First-principles data

* α-cristobalite SiO2(101) with 4.9 single silanols per nm², O atom (in C10H25HfN2O; bonded to C and Hf; accepting an H bond from O) of the adsorbed product of the step O-Hf(NEtMe)3* + tBuOH → O-Hf(NEtMe)2(OtBu)* + HNEtMe (earlier: Hf(NEtMe)4 binds at O-H and loses NEtMe as HNEtMe), coverage 0.61 per nm²: r2SCAN ΔSCF on r2SCAN+rVV10 geometries (remark: its lab check passed, but had no case like this; the product may have lower forms) O 1s binding energy (referenced to the vacuum level of the adsorbate-free surface, calibrated to one measured line) 536.30 eV, O 1s binding energy shift relative to the substrate peak -1.67 eV, initial-state part of BE(O 1s) − BE(substrate O 1s) -0.84 eV, final-state contribution to the O 1s core-level shift relative to the substrate peak -0.83 eV